{"compound": "Cs₂LiCmAt₆", "space_group": "Fm3̄m, no. 225", "method": "r²SCAN+rVV10", "electrons per atom (filled shells, Cs 5p)": 6.0, "band centre from the valence band top (filled shells, Cs 5p) [eV]": -7.98, "electrons per atom (filled shells, Cm 6d)": 1.9, "band centre from the valence band top (filled shells, Cm 6d) [eV]": -2.66, "electrons per atom (filled shells, Cm 5f)": 7.2, "band centre from the valence band top (filled shells, Cm 5f) [eV]": -2.93}
{"compound": "FeAgGa", "space_group": "P4/nmm, no. 129", "method": "r2SCAN meta-GGA", "electrons per atom (filled shells, Ga 4p)": 2.6, "band centre from the Fermi level (filled shells, Ga 4p) [eV]": -3.96}
{"compound": "K₄Ac₃PuO₈", "space_group": "R3̄m, no. 166", "method": "r²SCAN+U", "electrons per atom (filled shells, Pu 6d)": 1.2, "band centre from the valence band top (filled shells, Pu 6d) [eV]": -3.59, "electrons per atom (filled shells, Pu 5f)": 5.2, "band centre from the valence band top (filled shells, Pu 5f) [eV]": -0.58, "electrons per atom (filled shells, O 2p)": 4.8, "band centre from the valence band top (filled shells, O 2p) [eV]": -3.17}
{"compound": "PdAuZnGa", "space_group": "F4̄3m, no. 216", "method": "r2SCAN meta-GGA", "electrons per atom (filled shells, Ga 4s)": 1.3, "band centre from the Fermi level (filled shells, Ga 4s) [eV]": -7.41, "electrons per atom (filled shells, Ga 4p)": 2.7, "band centre from the Fermi level (filled shells, Ga 4p) [eV]": -4.14}
{"compound": "SiAsS₃", "space_group": "C2/m, no. 12", "method": "r²SCAN+rVV10", "electrons per atom (filled shells, Si 3p)": 2.2, "electrons per atom (filled shells, As 4s)": 1.9, "band centre from the valence band top (filled shells, As 4s) [eV]": -9.95, "electrons per atom (filled shells, As 4p)": 2.7, "electrons per atom (filled shells, S 3p)": 4.5, "band centre from the valence band top (filled shells, S 3p) [eV]": -3.27}
{"compound": "LaRhAg", "space_group": "Cmcm, no. 63", "method": "r2SCAN meta-GGA", "electrons per atom (filled shells, Ag 4d)": 9.8, "band centre from the Fermi level (filled shells, Ag 4d) [eV]": -4.50}
{"compound": "CaMgNi₂Ge₂", "space_group": "P3̄m1, no. 164", "method": "r2SCAN meta-GGA", "electrons per atom (filled shells, Ni 3d)": 9.0, "band centre from the Fermi level (filled shells, Ni 3d) [eV]": -2.01, "electrons per atom (filled shells, Ge 4s)": 1.6, "band centre from the Fermi level (filled shells, Ge 4s) [eV]": -8.98, "electrons per atom (filled shells, Ge 4p)": 3.6, "band centre from the Fermi level (filled shells, Ge 4p) [eV]": -3.14}
{"compound": "NaAgMgI₄", "space_group": "Imma, no. 74", "method": "r²SCAN+rVV10", "electrons per atom (filled shells, Ag 4d)": 9.9, "band centre from the valence band top (filled shells, Ag 4d) [eV]": -2.53, "electrons per atom (filled shells, I 5p)": 5.6, "band centre from the valence band top (filled shells, I 5p) [eV]": -1.72}
{"compound": "SrTaSbO₆", "space_group": "P3̄1c, no. 163", "method": "r2SCAN meta-GGA", "electrons per atom (filled shells, Ta 5d)": 2.3, "band centre from the valence band top (filled shells, Ta 5d) [eV]": -3.10, "electrons per atom (filled shells, Sb 5s)": 0.7, "band centre from the valence band top (filled shells, Sb 5s) [eV]": -7.09, "electrons per atom (filled shells, Sb 5p)": 1.0, "band centre from the valence band top (filled shells, Sb 5p) [eV]": -4.06}
{"compound": "Fr₂AgSbI₆", "space_group": "Fm3̄m, no. 225", "method": "r²SCAN+rVV10", "electrons per atom (filled shells, Ag 4d)": 9.9, "band centre from the valence band top (filled shells, Ag 4d) [eV]": -3.77, "electrons per atom (filled shells, Sb 5s)": 2.0, "band centre from the valence band top (filled shells, Sb 5s) [eV]": -8.81, "electrons per atom (filled shells, Sb 5p)": 2.5, "electrons per atom (filled shells, I 5p)": 5.4}
{"compound": "K₃CeBi₃S₈", "space_group": "R3̄m, no. 166", "method": "r²SCAN+rVV10", "electrons per atom (filled shells, K 3p)": 6.0, "band centre from the valence band top (filled shells, K 3p) [eV]": -12.93, "electrons per atom (filled shells, Ce 5d)": 2.2, "electrons per atom (filled shells, Ce 4f)": 1.0, "band centre from the valence band top (filled shells, Ce 4f) [eV]": -0.68, "electrons per atom (filled shells, Bi 6s)": 2.0}
{"compound": "La2Zn3In2", "space_group": "C2/m", "method": "r2SCAN meta-GGA", "electrons per atom (filled shells, In 5s)": 1.3, "band centre from the Fermi level (filled shells, In 5s) [eV]": -5.41, "electrons per atom (filled shells, In 5p)": 2.6, "band centre from the Fermi level (filled shells, In 5p) [eV]": -2.00}
{"compound": "Zr6C2NSe3", "space_group": "C2/m", "method": "r2SCAN meta-GGA", "electrons per atom (filled shells, Se 4p)": 4.6, "band centre from the Fermi level (filled shells, Se 4p) [eV]": -4.79}
{"compound": "CaNi₉Si₃", "space_group": "C2/m, no. 12", "method": "r2SCAN meta-GGA", "electrons per atom (filled shells, Ni 3d)": 8.9, "band centre from the Fermi level (filled shells, Ni 3d) [eV]": -2.02, "electrons per atom (filled shells, Si 3p)": 3.2, "band centre from the Fermi level (filled shells, Si 3p) [eV]": -4.95}
{"compound": "Mn₂Ru(CN)₆", "space_group": "P3̄1m, no. 162", "method": "r2SCAN meta-GGA", "electrons per atom (filled shells, Mn 3d)": 5.2, "band centre from the valence band top (filled shells, Mn 3d) [eV]": -1.99, "electrons per atom (filled shells, Ru 4d)": 7.0, "band centre from the valence band top (filled shells, Ru 4d) [eV]": -2.89, "electrons per atom (filled shells, C 2p)": 2.4, "band centre from the valence band top (filled shells, C 2p) [eV]": -4.32}
{"compound": "Hf9W4Co", "space_group": "P63/mmc", "method": "r2SCAN meta-GGA", "electrons per atom (filled shells, Hf 5d)": 3.0, "band centre from the Fermi level (filled shells, Hf 5d) [eV]": -1.67, "electrons per atom (filled shells, W 5d)": 5.1, "band centre from the Fermi level (filled shells, W 5d) [eV]": -2.09, "electrons per atom (filled shells, Co 3d)": 7.9, "band centre from the Fermi level (filled shells, Co 3d) [eV]": -1.94}
{"compound": "Sr₆BiFe(BO₃)₆", "space_group": "R3̄, no. 148", "method": "r²SCAN+U", "electrons per atom (filled shells, B 2p)": 1.0, "band centre from the valence band top (filled shells, B 2p) [eV]": -4.43, "electrons per atom (filled shells, O 2p)": 5.1, "band centre from the valence band top (filled shells, O 2p) [eV]": -2.79}
{"compound": "CuGaGe₁₃Si₁₇", "space_group": "Pm, no. 6", "method": "r2SCAN meta-GGA", "electrons per atom (filled shells, Ge 4s)": 1.3, "band centre from the Fermi level (filled shells, Ge 4s) [eV]": -9.20, "electrons per atom (filled shells, Ge 4p)": 2.7, "band centre from the Fermi level (filled shells, Ge 4p) [eV]": -3.58, "electrons per atom (filled shells, Si 3p)": 2.8, "band centre from the Fermi level (filled shells, Si 3p) [eV]": -3.69}
{"compound": "Nb₁₂WAl₃", "space_group": "Pmmm, no. 47", "method": "r2SCAN meta-GGA", "electrons per atom (filled shells, Nb 4d)": 4.3, "band centre from the Fermi level (filled shells, Nb 4d) [eV]": -1.85, "electrons per atom (filled shells, W 5d)": 4.9, "band centre from the Fermi level (filled shells, W 5d) [eV]": -2.01, "electrons per atom (filled shells, Al 3p)": 2.3, "band centre from the Fermi level (filled shells, Al 3p) [eV]": -2.42}
{"compound": "SrEr₂Se₄", "space_group": "Pnma, no. 62", "method": "r²SCAN+rVV10", "electrons per atom (filled shells, Er 5d)": 1.8, "electrons per atom (filled shells, Se 4p)": 4.9, "band centre from the valence band top (filled shells, Se 4p) [eV]": -2.03}
{"compound": "EuCuTeO₆", "space_group": "P3̄1c, no. 163", "method": "r2SCAN meta-GGA", "electrons per atom (filled shells, Eu 5d)": 1.0, "band centre from the valence band top (filled shells, Eu 5d) [eV]": -3.26, "electrons per atom (filled shells, Eu 4f)": 6.2, "band centre from the valence band top (filled shells, Eu 4f) [eV]": -1.04, "electrons per atom (filled shells, Cu 3d)": 8.9, "band centre from the valence band top (filled shells, Cu 3d) [eV]": -3.54}
{"compound": "CsRb₂CdBr₅", "space_group": "I4/mcm, no. 140", "method": "r²SCAN+rVV10", "electrons per atom (filled shells, Cs 5p)": 6.0, "band centre from the valence band top (filled shells, Cs 5p) [eV]": -6.86, "electrons per atom (filled shells, Rb 4p)": 6.0, "band centre from the valence band top (filled shells, Rb 4p) [eV]": -9.50, "electrons per atom (filled shells, Cd 4d)": 10, "band centre from the valence band top (filled shells, Cd 4d) [eV]": -7.62}
{"compound": "Mg3Ni2CuIn3", "space_group": "P-62m", "method": "r2SCAN meta-GGA", "electrons per atom (filled shells, In 5p)": 2.9, "band centre from the Fermi level (filled shells, In 5p) [eV]": -3.23}
{"compound": "Ni₂PdGe₄", "space_group": "R3̄m, no. 166", "method": "r2SCAN meta-GGA", "electrons per atom (filled shells, Ni 3d)": 8.9, "band centre from the Fermi level (filled shells, Ni 3d) [eV]": -2.59, "electrons per atom (filled shells, Pd 4d)": 9.2, "band centre from the Fermi level (filled shells, Pd 4d) [eV]": -3.70, "electrons per atom (filled shells, Ge 4s)": 1.5, "band centre from the Fermi level (filled shells, Ge 4s) [eV]": -8.89}
{"compound": "Cs₃Ce₃ThSe₈", "space_group": "R3̄m, no. 166", "method": "r²SCAN+rVV10", "electrons per atom (filled shells, Cs 5p)": 6.0, "band centre from the valence band top (filled shells, Cs 5p) [eV]": -9.30, "electrons per atom (filled shells, Ce 5d)": 1.7, "electrons per atom (filled shells, Ce 4f)": 1.2, "band centre from the valence band top (filled shells, Ce 4f) [eV]": -0.24, "electrons per atom (filled shells, Th 6d)": 2.3}
{"compound": "C14H18Br2HgN2", "space_group": "P-1", "method": "r²SCAN+rVV10", "electrons per atom (filled shells, C 2p)": 2.9, "band centre from the valence band top (filled shells, C 2p) [eV]": -4.23, "electrons per atom (filled shells, Br 4p)": 5.6, "band centre from the valence band top (filled shells, Br 4p) [eV]": -0.77}
{"compound": "Li₃Ce₃USe₈", "space_group": "R3̄m, no. 166", "method": "r²SCAN+rVV10", "electrons per atom (filled shells, Ce 5d)": 1.8, "electrons per atom (filled shells, Ce 4f)": 1.2, "band centre from the valence band top (filled shells, Ce 4f) [eV]": -0.27, "electrons per atom (filled shells, U 6d)": 2.4, "electrons per atom (filled shells, U 5f)": 2.9, "band centre from the valence band top (filled shells, U 5f) [eV]": -1.08}
{"compound": "Rb₂AgScI₆", "space_group": "Fm3̄m, no. 225", "method": "r²SCAN+rVV10", "electrons per atom (filled shells, Rb 4p)": 6.0, "band centre from the valence band top (filled shells, Rb 4p) [eV]": -10.46, "electrons per atom (filled shells, Ag 4d)": 9.9, "band centre from the valence band top (filled shells, Ag 4d) [eV]": -2.82, "electrons per atom (filled shells, Sc 3d)": 1.7, "electrons per atom (filled shells, I 5p)": 5.5}
{"compound": "Rb₂K₂OsO₄", "space_group": "C2/m, no. 12", "method": "r2SCAN meta-GGA", "electrons per atom (filled shells, O 2p)": 5.1, "band centre from the valence band top (filled shells, O 2p) [eV]": -3.38}
{"compound": "LiCeSn₂Br₈", "space_group": "P2/m, no. 10", "method": "r²SCAN+U", "electrons per atom (filled shells, Br 4p)": 5.4, "band centre from the valence band top (filled shells, Br 4p) [eV]": -2.28}
{"compound": "CH₇NO", "space_group": "Pbca, no. 61", "method": "r²SCAN+rVV10", "electrons per atom (filled shells, C 2p)": 3.0, "band centre from the valence band top (filled shells, C 2p) [eV]": -4.62, "electrons per atom (filled shells, H 1s)": 0.6, "band centre from the valence band top (filled shells, H 1s) [eV]": -5.53, "electrons per atom (filled shells, O 2p)": 4.9, "band centre from the valence band top (filled shells, O 2p) [eV]": -3.07}
{"compound": "Sr₂MgAl₃Ge₄", "space_group": "P4̄m2, no. 115", "method": "r2SCAN meta-GGA", "electrons per atom (filled shells, Al 3p)": 2.1, "band centre from the Fermi level (filled shells, Al 3p) [eV]": -4.58, "electrons per atom (filled shells, Ge 4s)": 1.4, "band centre from the Fermi level (filled shells, Ge 4s) [eV]": -8.84, "electrons per atom (filled shells, Ge 4p)": 3.4, "band centre from the Fermi level (filled shells, Ge 4p) [eV]": -3.22}